Q: What does PBEsol with a finer k-mesh on r2SCAN+rVV10 geometries give for a T-phase (P4mm) BaTiO3 (001) layer between two grounded Pt (001) contacts (17 cation planes thick, ending in TiO2, fcc Pt strained to fit the film, abrupt single-domain model, with Hf in place of all the outermost cations at its top interface, polarized toward the top interface, reached by spontaneous reversal from the opposite polarity) (remark: the same calculation in HSE06 missed its lab check; a band edge may be pinned at the Fermi level)?
A: The electron barrier Φe at the interface with negative bound polarization charge is 0.27 eV, the n-type Schottky barrier with polarisation pointing towards the interface is 0.41 eV, the hole injection barrier at the electrode from which the polarization points away is 1.56 eV and the depth of the valence-band maximum below the electrode Fermi level (P toward the interface) is 1.42 eV.

Task: estimate the TASK on r2SCAN+rVV10 geometries result for a shorted capacitor of polar (Pca21) Hf0.5Zr0.5O2 (001) between Ta-ended TaN(111) electrodes (8 cation planes thick, ordered alloy, rock-salt TaN strained to fit the film, abrupt single-domain model, polarization counted from cubic fluorite, with 1/2 H added for each outermost cation at its top interface, polarized away from the top interface) (remark: the same calculation in HSE06 missed its lab check).
Answer: electron barrier Φe at the interface with negative bound polarization charge 1.13 eV, n-type Schottky barrier with polarisation pointing towards the interface 2.18 eV, hole injection barrier at the electrode from which the polarization points away 4.23 eV and depth of the valence-band maximum below the electrode Fermi level (P toward the interface) 3.18 eV

Q: What does RPBE on r2SCAN+rVV10 geometries give for a shorted capacitor of wurtzite ZnO (0001) between N-ended HfN(111) electrodes (8 cation planes thick, rock-salt HfN strained to fit the film, abrupt single-domain model) (remark: the same calculation in HSE06 missed its lab check; an electrode reconstructed; sensitive to the k-mesh; carriers spilled into the film in r2SCAN+rVV10, so barriers and fields reflect a pinned band edge, not the interface)?
A: The electron barrier Φe at the interface with negative bound polarization charge is -1.26 eV, the n-type Schottky barrier with polarisation pointing towards the interface is -0.39 eV, the hole injection barrier at the electrode from which the polarization points away is 2.17 eV and the depth of the valence-band maximum below the electrode Fermi level (P toward the interface) is 1.30 eV.

Q: What does TASK on r2SCAN+rVV10 geometries give for the Ru/o-ZrO2/Ru stack in short circuit ((111)-oriented Pca2_1 film, (0001)-oriented metal) (6 cation planes thick, hcp Ru strained to fit the film, abrupt single-domain model, polarization counted from cubic fluorite, with 1/2 O removed and 1/2 N added for each outermost cation at its top interface, polarized away from the top interface) (remark: the same calculation in HSE06 missed its lab check)?
A: The electron barrier Φe at the interface with negative bound polarization charge is 1.84 eV, the n-type Schottky barrier with polarisation pointing towards the interface is 2.21 eV, the hole injection barrier at the electrode from which the polarization points away is 3.25 eV and the depth of the valence-band maximum below the electrode Fermi level (P toward the interface) is 2.88 eV.

Task: estimate the PBEsol with a finer k-mesh on r2SCAN+rVV10 geometries result for a shorted capacitor with O-ended IrO2(100) electrodes on both sides of monoclinic (P21/c) HfO2 (001) (8 cation planes thick, clamped to the polar phase's lattice, twofold axis a along the polar phase's long axis, rutile IrO2 strained to fit the film, abrupt single-domain model) (remark: the same calculation in HSE06 missed its lab check; the electrode is strained by up to 5.1%; an electrode reconstructed).
Answer: interfacial EC − EF (top and bottom average) 2.25 eV and hole injection barrier averaged over the top and bottom electrodes 1.79 eV

Task: estimate the PBEsol with a finer k-mesh on r2SCAN+rVV10 geometries result for a shorted capacitor of tetragonal (P4mm) PbTiO3 (001) on SrO-ended SrRuO3(001) and under SrO-ended SrMoO3(001) (17 cation planes thick, ending in TiO2, cubic perovskite SrRuO3 and cubic perovskite SrMoO3 strained to fit the film, abrupt single-domain model, polarized away from the top interface) (remark: the same calculation in HSE06 missed its lab check; carriers spilled into the film in r2SCAN+rVV10, so barriers and fields reflect a pinned band edge, not the interface).
Answer: electron barrier Φe at the interface with negative bound polarization charge 0.64 eV, n-type Schottky barrier with polarisation pointing towards the interface -0.29 eV, hole injection barrier at the electrode from which the polarization points away 0.99 eV and depth of the valence-band maximum below the electrode Fermi level (P toward the interface) 1.93 eV

Q: What does TASK on r2SCAN+rVV10 geometries give for a shorted capacitor of polar (Pca21) Hf0.5Zr0.5O2 (001) between Ti-ended TiN(111) electrodes (8 cation planes thick, ordered alloy, at +1% biaxial strain, rock-salt TiN strained to fit the film, abrupt single-domain model, polarization counted from cubic fluorite) (remark: the same calculation in HSE06 missed its lab check)?
A: The electron barrier Φe at the interface with negative bound polarization charge is 1.02 eV, the n-type Schottky barrier with polarisation pointing towards the interface is 0.80 eV, the hole injection barrier at the electrode from which the polarization points away is 4.33 eV and the depth of the valence-band maximum below the electrode Fermi level (P toward the interface) is 4.54 eV.

Q: What does r2SCAN+rVV10 give for a shorted capacitor of tetragonal (P4mm) KNbO3 (001) between VN(001) electrodes (17 cation planes thick, ending in KO, rock-salt VN strained to fit the film, started as one domain, polarity named as it started) (remark: the same calculation in HSE06 missed its lab check; the film split into two opposed domains, so its polarization and field are only means; carriers spilled into the film in r2SCAN+rVV10, so barriers and fields reflect a pinned band edge, not the interface; rough, as the potential in the film isn't linear)?
A: The electron barrier Φe at the interface with negative bound polarization charge is -0.52 eV, the n-type Schottky barrier with polarisation pointing towards the interface is -0.54 eV, the hole injection barrier at the electrode from which the polarization points away is 2.45 eV and the depth of the valence-band maximum below the electrode Fermi level (P toward the interface) is 2.47 eV.